According to rev-vdW-DF2, CNH2/IrAl(110) with mixed Al/Ir termination has a d(C_ads–Ir_surf), shortest of 2.00 angstrom, a r(C–N) within the adsorbate of 1.32 angstrom and a r(N–H) within the adsorbate of 1.02 angstrom.

At the rev-vdW-DF2 level, Ir(111) with adsorbed CCHCHCCHC shows a d(C_ads–Ir_surf), shortest of 1.99 angstrom, a r_max(C–C), adsorbate-internal bonds of 1.45 angstrom and a longest carbon-hydrogen bond length in the adsorbate of 1.10 angstrom.